Calculated properties

chalcopyrite BeSiN2 (I-42d), -0.8% uniaxial strain along [001]
functional: mBJ
hole effective mass m_h* harmonically averaged over directions: 0.885 m₀

L12 In3Y
functional: r2SCAN meta-GGA
longitudinal wave speed c_L in a polycrystal: 3.663 km/s
transverse elastic wave velocity in the polycrystal: 1.964 km/s
θ_D from the mean sound velocity: 224.4 K

MgZn5Se6 (P3m1)
functional: SevenNet-0 (machine-learned potential)
mean atomic volume: 24.2 Å³ per atom

Ag4FCl3 (P4/mmm), -0.5% biaxial strain in the (110) plane
functional: DFT (PBEsol)
m_e*: 0.28 m₀

Sn2Au3Co3 (Amm2), -1% uniaxial strain along [100]
functional: MACE-MPA-0 (machine-learned potential)
strain energy: 0.188 meV/atom
uniaxial stress σ (positive in tension): -0.370 GPa

wurtzite GaAs, +2.4% biaxial strain in the (0001) plane, other dimensions held
functional: PBEsol0
computed minimum direct band gap: 1.321 eV
experimental value: unstrained GaAs (F-43m): band gap = 1.4 eV (300 K)

CdHgSSe (P3m1)
functional: PBEsol+D3
remark: without LO-TO splitting
highest-frequency Γ mode without LO–TO splitting: 283 cm^-1

SnSSe (R3m), +1.6% uniaxial strain along [1-100]
functional: DFT (PBE)
computed minimum direct band gap: 0.646 eV

SrMnBi2 (I-4m2), +2.25% uniaxial strain along [110], other dimensions held
functional: MACE-MPA-0 (machine-learned potential)
strain energy: 2.694 meV/atom
uniaxial stress σ (positive in tension): 1.217 GPa

In5BN3P3 (Cm)
functional: r2SCAN+SOC
electronic density of states near the Fermi level (within about 0.4 eV): 0.094 states/eV per atom

WMo2 (P-3m1), -2.4% uniaxial strain along [0001]
functional: EAM (force field)
min. optical phonon freq. at Γ (imag. as negative): 154.6 cm^-1

AlBNP (P3m1), +2% biaxial strain in the (0001) plane
functional: PW91
mean atomic volume: 12.0 Å³ per atom